Hf2GaSi (Pmn21), (100) surface, 7.4 Å film / PET-OMat-S (machine-learned potential) / surface formation energy: 1.91 J/m2
ordered AlP₀.₅As₀.₅ (P3m1), (11-20)-oriented surface, 9.9 Å slab / PET-OMat-S (machine-learned potential) / surface formation energy: 0.69 J/m2
4H-ZnS (P6₃mc), (11-20)-oriented surface, 5.7 Å slab / DFT (LDA) (remark: doubtful: it includes the strain energy of another functional's geometry) / surface formation energy: 0.67 J/m2
InSc₂N₃ (C2/m), (100)-oriented surface, 9.6 Å slab / DFT-PBE (remark: doubtful: it includes the strain energy of another functional's geometry) / surface formation energy: 1.92 J/m2
AuCu2Sn (Cmcm), (010) surface, 9.6 Å film / DFT-PBEsol / surface formation energy: 0.91 J/m2
Fe3NiP2 (Pmn21), (100) surface, 5.3 Å film / PET-OMat-S (machine-learned potential) / surface formation energy: 1.90 J/m2
orthorhombic ZnSiN2 (Pna21), (100) surface, 5.2 Å film / AM05 (remark: doubtful: it includes the strain energy of another functional's geometry) / surface formation energy: 2.01 J/m2
ordered InP₀.₆Sb₀.₄ (I-4m2), (100)-oriented surface, 8.7 Å slab / PET-OMAD-S (machine-learned potential) / surface formation energy: 0.52 J/m2
HfTaNb2N4 (P3m1), (11-20) surface, 6.0 Å film / DFT-PBEsol (remark: doubtful: it includes the strain energy of another functional's geometry) / surface formation energy: 2.90 J/m2
AlIn₂P₂As (P3m1), (11-20)-oriented surface, 8.2 Å slab / SCAN (remark: doubtful: it includes the strain energy of another functional's geometry) / surface formation energy: 0.68 J/m2
SiO₂ (C222₁), (110)-oriented surface, 13.1 Å slab / DFT-r2SCAN / surface formation energy: 1.91 J/m2 [lab value: SiO2 (amorphous): mean surface energy 0.27 J/m² (surface enthalpy)]
CoYO₃ (R-3c), (11-20)-oriented surface, 5.3 Å slab / MACE-MPA-0+D3(BJ) (machine-learned potential) / surface formation energy: 1.20 J/m2
antifluorite Na2S (Fm-3m), (111) surface, 3.8 Å film / MACE-MPA-0 (machine-learned potential) / surface formation energy: 0.32 J/m2
Ge₂ScSbTe₅ (Cm), (010)-oriented surface, 5.9 Å slab / DFT-PBEsol / surface formation energy: 0.17 J/m2
Bi₂O₂S (I4/mmm), (101)-oriented surface, 10.9 Å slab / PBE+D3(BJ) (remark: doubtful: it includes the strain energy of another functional's geometry) / surface formation energy: 0.65 J/m2
MnFe3 (Cmmm), (010) surface, 6.0 Å film / MEAM (force field) / surface formation energy: 2.14 J/m2
Au, (001)-oriented surface, 8.2 Å slab / PBE+D3 (remark: doubtful: it includes the strain energy of another functional's geometry) / surface formation energy: 1.99 J/m2 [lab value: Au (Fm-3m): mean surface energy 1.35 J/m² (solid-vapor interface)]
wurtzite InAs (P6₃mc), (10-10)-oriented surface, 3.7 Å slab / DFT (LDA) (remark: doubtful: it includes the strain energy of another functional's geometry) / surface formation energy: 0.50 J/m2 [lab value: InAs (F-43m): surface energy 0.43 J/m² (single crystal, (110) face, indentation)]
NiCo₂Si₆ (P-3m1), (11-20)-oriented surface, 5.7 Å slab / DFT-r2SCAN / surface formation energy: 1.85 J/m2
AlRe₂B₂ (Cmmm), (110)-oriented surface, 5.9 Å slab / DFT-PBEsol / surface formation energy: 3.14 J/m2
InAgAu₃ (P3m1), (11-20)-oriented surface, 6.9 Å slab / DFT-r2SCAN (remark: doubtful: it includes the strain energy of another functional's geometry) / surface formation energy: 0.80 J/m2
In2PAs (P213), (001) surface, 11.1 Å film / PET-OMat-S (machine-learned potential) / surface formation energy: 0.38 J/m2
Zr₅CN₄ (I4/mmm), (110)-oriented surface, 6.9 Å slab / SevenNet-l3i5 (machine-learned potential) / surface formation energy: 1.34 J/m2
PtIrO₄ (Cmmm), (010)-oriented surface, 12.9 Å slab / MACE-MPA-0 (machine-learned potential) / surface formation energy: 1.16 J/m2